DFT results

Rh at a Σ17(530)[001] STGB of bcc Mo (A = 0.87 nm² per solute) was studied in RPBE (remark: the same calculation in r2SCAN missed its lab check), where its min E_seg vs. substitutional solute in bulk Mo (E_seg < 0: segregation favored) equals -1.23 eV.